Calculated properties

crystal & space group & system & experiment & method & remark & result \\
\hline
yttrium palladium selenide (Y2PdSe) & R-3m & - & - & r2SCAN+rVV10 & - & net moment 0.00 μB/atom \\
intermetallic SrSn3 & R-3m & - & - & the Boltzmann equation for a metal (r2SCAN, scaled by Ziman's formula, with PBEsol's spin-orbit correction) & - & phonon-limited resistivity at 77 K by Ziman's formula in r2SCAN, with any correction for spin-orbit coupling 21.68 μΩ cm \\
Mn3Ta2O8 & I41/a & - & - & r2SCAN+U & - & net moment 0.00 μB/atom \\
Fe3Pd8 & C2/m & - & - & r2SCAN meta-GGA & - & ratio of the second-greatest to the greatest of the three principal plasma energies 0.98; share of sunlight that a flat surface absorbs 32 %; transmittance of daylight through a film 10 nm thick 15 %; plasmonic quality −ε1/ε2 at 633 nm 0.33; reflectance at 633 nm 67 %; contrast of the reflectance between polarisations at 633 nm 4 points \\
Li4Ni3Sn(PO4)4 & Pm & - & - & r2SCAN+U, with HSE06's ε∞ & - & highest vibration at Γ, with the longitudinal shift 1170 cm⁻¹; static birefringence 0.821 \\
ZrNb3C4 & R-3m & - & - & r2SCAN meta-GGA & - & net moment 0.00 μB/atom \\
L12 ScPt3 & Pm-3m & - & - & r2SCAN meta-GGA & - & ratio of the second-greatest to the greatest of the three principal plasma energies 1; share of sunlight that a flat surface absorbs 43 %; transmittance of daylight through a film 10 nm thick 11 %; plasmonic quality −ε1/ε2 at 633 nm 0.00; reflectance at 633 nm 53 %; contrast of the reflectance between polarisations at 633 nm 0 points \\
MnH6C2P2O6 & P-1 & - & - & r2SCAN meta-GGA & - & free path beyond which half of the heat is carried at 300 K by the Boltzmann equation in r2SCAN 20.7 nm; share of the heat-carrying phonons' scattering that is by four-phonon collisions at 300 K by the Boltzmann equation in r2SCAN 23.6 % \\
InSb3Se6 & R3m & - & - & r2SCAN's bands fitted to HSE06's (with spin-orbit coupling) & - & band gap of the bands used, in HSE06 with spin-orbit coupling 0.22 eV \\
intermetallic Ti3MnFe2Co2 & R-3m & - & - & r2SCAN, with a core hole & - & mean Co 2p3/2 binding energy with a core hole 778.49 eV; range of the Co 2p3/2 binding energies over the sites 0.00 eV \\
thorium tin arsenide (Th6Sn2As) & P-62m & - & - & r2SCAN meta-GGA & - & energy of formation -0.57 eV/atom \\
zirconium osmium silicide (ZrOsSi) & Pnma & - & - & r2SCAN meta-GGA & - & root-mean-square Fermi velocity 2.21 10⁵ m/s; plasma frequency along a 0.79 eV; plasma frequency along b 0.81 eV; plasma frequency along c 1.16 eV \\
Li4V7O12 & P-1 & - & - & r2SCAN+U & - & volume 9.5 Å³/atom \\
TiO2-II & Pbcn & gap: HSE06, wavelength: 589, thickness: 500 & TiO2 (rutile, P42/mnm): electronic permittivity = 7.33 (low temperature) & r2SCAN with independent particles and HSE06's gap & - & spread of the onset of absorption between polarisations 0.13 eV; absorption coefficient at 589 nm 0.00 per μm; limiting solar efficiency of a film 500 nm thick 0.0 %; electronic permittivity by independent particles 5.80; Abbe number 19.5 \\
Pd3S4 & Fd-3m & - & - & r2SCAN meta-GGA & - & density 5.87 g/cm³; energy above competing phases 89 meV/atom; cohesive energy 3.77 eV/atom; states at Fermi level 0.28 per eV per atom \\
strontium bismuth antimonide (Sr5Bi2Sb2) & Cmce & (010) surface plane & - & r2SCAN meta-GGA & - & surface energy 0.54 J/m2 \\
ZnSc2Se4 & Fd-3m & temperature: 600, carriers: electrons, doping: 19 & - & AMSET, without screening, in r2SCAN with spin-orbit coupling & - & mobility of electrons at 600 K by AMSET 48 cm²/(V s); Seebeck coefficient with 10¹⁹ electrons per cm³ at 600 K by AMSET -217 μV/K; peak power factor with electrons at 600 K by AMSET 3.7 μW/(cm K²) \\
1T-MoS2 & - & (10-12) surface plane & - & r2SCAN+rVV10 & perhaps lowered by a distortion & surface energy 0.31 J/m2 \\
tetragonal double perovskite Ba2YTaO6 & - & - & - & r2SCAN meta-GGA & - & volume 15.1 Å³/atom \\
zinc iron oxide (Zn2Fe7O12) & I41/amd & - & - & r2SCAN+U & - & energy of formation -1.68 eV/atom \\
Fe3Ni13 & P-6m2 & - & - & r2SCAN meta-GGA & - & shear modulus 102 GPa; Young's modulus 264 GPa \\
Bi4GeTe7 & P-3m1 & - & - & r2SCAN's bands fitted to HSE06's (with spin-orbit coupling) & - & band gap of the bands used, in HSE06 with spin-orbit coupling 0.13 eV \\
Ga4GeSb2Se & I-42m & temperature: 300, carriers: holes, doping: 19 & - & r2SCAN meta-GGA & - & mobility of holes at 300 K by AMSET along the second-best axis 380 cm²/(V s); share of polar phonons in the pure crystal's scattering of holes at 300 K 85 %; rate at which polar phonons scatter holes in the pure crystal at 300 K 12.2 per ps; mobility with 10¹⁹ holes per cm³ at 300 K by AMSET 167 cm²/(V s); conductivity with 10¹⁹ holes per cm³ at 300 K by AMSET 268 S/cm; peak power factor with holes at 300 K by AMSET along the best axis 20.3 μW/(cm K²) \\
niobium vanadium sulfide (NbV2S) & I-42m & double counting: fixed, bands: r2scan, kelvin: 600 & - & r2SCAN+DMFT at 600 K with a fixed double counting & with mostly assumed scattering & paramagnet's electronic thermal conductivity at 600 K by DMFT 12.5 W/(m K) \\
scandium bismuth sulfide (Sc4BiS2) & Cmcm & - & - & the Boltzmann equation for a metal (on r2SCAN's electron-phonon coupling, with PBEsol's spin-orbit correction) & - & mean free path of electrons at 300 K in r2SCAN, with any correction for spin-orbit coupling 4.9 nm; phonon-limited resistivity at 300 K in r2SCAN, with any correction for spin-orbit coupling 77.89 μΩ cm; resistivity at 300 K of a square wire 8 nm wide in r2SCAN, with any correction for spin-orbit coupling 77.5 μΩ cm; Drude lifetime of the electrons at 300 K in r2SCAN, with any correction for spin-orbit coupling 14.7 fs; ratio of the highest to the lowest resistivity by direction 1.86; phonon-limited resistivity at 300 K along the best direction 58.97 μΩ cm \\
potassium neodymium zinc telluride (KNdZnTe3) & Cmcm & - & - & r2SCAN+rVV10 & - & volume 33.8 Å³/atom \\
double perovskite Ba2NiWO6 & - & - & - & r2SCAN+U & - & free path beyond which half of the heat is carried at 300 K by the Boltzmann equation in r2SCAN+U 26.5 nm; share of the heat-carrying phonons' scattering that is by four-phonon collisions at 300 K by the Boltzmann equation in r2SCAN+U 6.7 % \\
PdO2 & P42/mnm & - & - & r2SCAN meta-GGA & - & energy of formation -0.41 eV/atom \\
osmium antimonide (OsSb4) & C2/m & - & - & r2SCAN meta-GGA & - & shear modulus 55 GPa; Young's modulus 136 GPa \\
calcium chromium nitride (Ca5Cr2N7) & P-1 & - & - & r2SCAN meta-GGA & without LO-TO splitting & top optical phonon 912 cm-1 \\
intermetallic RhPd2Be3 & P-3m1 & - & - & r2SCAN meta-GGA & - & shear modulus 108 GPa; Young's modulus 276 GPa \\
CaZnF4 & I41/a & - & - & r2SCAN+rVV10 & - & lowest optical vibration at Γ 77 cm⁻¹; highest vibration at Γ, with the longitudinal shift 528 cm⁻¹ \\